[PET-OMAD-S (machine-learned potential)] hexagonal AlInO₃ (P6₃/mmc, hexagonal) (remark: without LO-TO splitting): top optical phonon = 748 cm⁻¹
[r²SCAN] tetragonal ZnPb₄S₃Se₂ (I4mm, tetragonal) (remark: without LO-TO splitting): top optical phonon = 263 cm⁻¹
[GGA-PBEsol] corundum-type V2O3 (R-3c), -3.6% biaxial strain in the (10-10) plane (remark: doubtful; without LO-TO splitting): top optical phonon = 672 cm⁻¹
[Stillinger-Weber (force field)] orthorhombic Cd₅SeTe₄ (Imm2, orthorhombic) (remark: without LO-TO splitting): top optical phonon = 233 cm⁻¹
[r²SCAN] AgCdVSO3 (P1), on the lattice of AgZnVSO3 (remark: without LO-TO splitting): top optical phonon = 866 cm⁻¹
[HSE] tetragonal Al₃BN₂P₂ (P4̄m2, tetragonal), (001)-plane biaxial strain: +2.4%, cell clamped out of plane (remark: without LO-TO splitting): top optical phonon = 711 cm⁻¹
[HSE] L21 GaCo₂Fe, +2.4% isotropic strain within the (001) plane (remark: without LO-TO splitting): top optical phonon = 253 cm⁻¹
[PET-OMat-S (machine-learned potential)] Ga5P4As (R3m) (remark: without LO-TO splitting): top optical phonon = 370 cm⁻¹
[r²SCAN] orthorhombic Sn₈CuCo (C222, orthorhombic), cell parameters taken from CuPtSn₈ (remark: without LO-TO splitting): top optical phonon = 177 cm⁻¹
[PET-OMat-S (machine-learned potential)] rhombohedral La₂Ca₃ (R3̄m, rhombohedral), at 4 GPa (remark: without LO-TO splitting): top optical phonon = 185 cm⁻¹
[MACE-MPA-0 (machine-learned potential)] monoclinic AuGeAs₂ (C2/m, monoclinic), (100)-plane biaxial strain: +3%, cell clamped out of plane (remark: without LO-TO splitting): top optical phonon = 214 cm⁻¹
[GGA-PBEsol] tetragonal ZnAgMg₂Ba (I4mm, tetragonal) (remark: without LO-TO splitting): top optical phonon = 223 cm⁻¹
[r²SCAN] tetragonal RuSrP (P4/nmm, tetragonal), -0.8% isotropic strain within the (001) plane (remark: without LO-TO splitting): top optical phonon = 372 cm⁻¹
[DFT-LDA] trigonal Cd₂MgSeTe₂ (P3m1, trigonal) (remark: without LO-TO splitting): top optical phonon = 252 cm⁻¹
[GGA-PBEsol] cubic CdCsCl₃ (Pm3̄m, cubic) (remark: without LO-TO splitting): top optical phonon = 234 cm⁻¹
[GGA-PBEsol] monoclinic Au₅Ta (C2/m, monoclinic), (001)-plane biaxial strain: +3%, cell clamped out of plane (remark: without LO-TO splitting): top optical phonon = 142 cm⁻¹